DFT results

Task: estimate the DFT-r2SCAN result for a C vacancy (V_C) near the interface of SiO₂ with the polar basal faces of 4H-SiC (3.1 Å into the 4H-SiC from interface 2, the C face, (000-1), of 4H-SiC against SiO2, at a site bonded to 4 Si) (remark: one site in one model; the same calculation in HSE06 missed its lab check).
Answer: +2/+1 CTL referenced to the 4H-SiC VBM 0.87 eV and -1/-2 CTL referenced to the 4H-SiC VBM 2.45 eV